With r²SCAN, we obtain for CrMnIrGa (F-43m) a states at the Fermi level of 0.40 per eV per atom.